First-principles data

bare amorphous InGaZnO4, surface O atom (bonded to H and 2 Ga; 0.4 Å below the adsorbate-free surface's top heavy atom) beside reacted H2S (split into SH (on Zn) and H (on O)), coverage 0.86 per nm²; HSE06 ΔSCF on r2SCAN+rVV10 geometries (remark: its lab check passed, but had no case like this; one small patch, and a learned potential made the glass; other products may be lower); O 1s core-electron binding energy (CEBE) from the adsorbate-free substrate's vacuum level on a scale anchored to one measured line: 539.40 eV; O 1s binding energy shift relative to the substrate peak: 3.36 eV
zinc-blende Ge<sub>0.5</sub>Si<sub>0.5</sub>, Cu-for-Si substitution; DD-RSH-CAM (remark: a lower state may be missing; this method missed its lab check on levels); spectral width of the emission at T = 300 K (e⁻ capture, initial q = 0): 0.21 eV